Simulation summary

Formula; Symmetry; Theory; Result
NpTl3Li2Se6; C2/m; r²SCAN+rVV10; "number of 6s electrons per thallium atom in filled states 1.7; barycentre of the filled part of the Tl 6s band referenced to the Fermi energy -4.49 eV; number of 6p electrons per thallium atom in filled states 1.1; number of 6d electrons per neptunium atom in filled states 2.6; number of 5f electrons per neptunium atom in filled states 3.9; barycentre of the filled part of the Np 5f band referenced to the Fermi energy -1.25 eV"
IrBr2Cl6; C2/c; r²SCAN+rVV10; mean atomic volume 26.4 Å3/atom